## Nb4Se3S3 (P-1), 2 + 2 superlattice
HSE results
heat of formation: -1.12 eV per atom

## CuAl2Ru2 (P2/c), 2 + 2 superlattice
r²SCAN results
mass density: 7.875 g/cm3
avg. NN distance r_NN: 2.530 Å
lattice parameter a: 6.599 Å
b: 5.337 Å
c: 9.057 Å
β angle of the conventional unit cell: 122.3 degrees